{"formula": "HfSc2S4", "sg": "Cmmm", "xc": "r²SCAN-L", "volume [Å³/atom]": 20}
{"formula": "Al3GaSb2Bi2", "sg": "Fmm2", "xc": "GGA-PBEsol", "volume [Å³/atom]": 30}